With r2SCAN+rVV10, we obtain for C14H13NO [Pc] a distance to the next valence band of 0.00 eV.
Calculations on RbCa₂ReN₄ [No. 31] with DFT-r2SCAN yield a distance to the next valence band of 0.00 eV.